1. Te0.53As0.47 glass: hybrid DFT (HSE06) (remark: a learned potential made the glass) computed energy gap excluding band tails 1.33 eV
2. Se0.342Te0.258Sb0.24Si0.16 glass: hybrid DFT (HSE06) (remark: a learned potential made the glass) computed energy gap excluding band tails 1.96 eV
3. amorphous Sb24Ge23.5Se52.5: r²SCAN+D3 (remark: a learned potential made the glass) computed energy gap excluding band tails 1.44 eV
4. amorphous As31Sb17Si9Te43: hybrid DFT (HSE06) (remark: a learned potential made the glass) computed energy gap excluding band tails 1.45 eV